When PtRh intermetallic (#59) is calculated with WC (remark: doubtful), the mean Fermi velocity is 3.241 10⁵ m/s.
When B2 FeSi (+1% biaxial strain in the (001) plane) is calculated with TPSS (remark: doubtful), the mean Fermi velocity is 1.642 10⁵ m/s.